Compound & Space group & Method & Elastic modulus C44 [GPa] & VRH Poisson's ratio & Longitudinal sound velocity v_l (polycrystalline) [km/s] & Polycrystalline shear wave velocity [km/s] & Debye characteristic temperature from elastic data [K] \\
\hline
FeMnTa4V2 & P4/mmm, No. 123 & SevenNet-0 (machine-learned potential) & 37.52 & 0.400 & 4.690 & 1.914 & 262.3 \\